DFT (PBEsol) predicts that Zn substituting for Ga (site 2 of 2) in InGa2Al3P6 [Cm] (1 in 6) has a calculated max. energy gap near EF of 1.316 eV and a calculated energy gap between occupied and unoccupied states of 0.000 eV.
HSE06 hybrid DFT gives a neutral Ag-on-Na antisite (site 1 of 2) in Na3AgS2 [Ibam] (24-atom cell) a calculated max. energy gap near EF of 2.973 eV and a calculated energy gap between occupied and unoccupied states of 2.973 eV.
DFT (PBEsol) gives a neutral Ga vacancy in Cu2InGaO4 [P-3m1] (32-atom cell) a calculated max. energy gap near EF of 0.280 eV and a calculated energy gap between occupied and unoccupied states of 0.000 eV.
DFT-LDA gives Bi replacing Ti in Zn₂TiO₄ [P4₃22, tetragonal] (1 in 4) (remark: doubtful) a calculated max. energy gap near EF of 0.850 eV. In the lab, undoped Zn2TiO4 (cubic inverse spinel, Fd-3m) shows an optical gap of 3.44 eV (direct Tauc plot, phase assigned within multiphase powder, diffuse reflectance Tauc plot).